Computed values

K3Ba6SbAs2O3 (space group C2/m, No. 12); HLE16; hole mass (harmonic mean over directions): 0.507 m_e